fcc Cu Σ9 (114)[1-10] symmetrical tilt grain boundary with Cl impurity, solute swapped for a Cu atom 0.6 Å from the plane of the boundary, one per 1.08 nm² of boundary area | r2SCAN (remark: this method missed its lab check) | segregation energy from substitutional solution in bulk copper (negative when the solute is bound): -0.52 eV